First-principles data

PBEsol+D3 run on MgZnCdSe2Te (space group No. 36) (remark: doubtful: it includes the strain energy of another functional's geometry) finished: energy of mixing from MgZn2Se2Te and MgCd2Se2Te in the Cmc21 structure = -4.993 meV/atom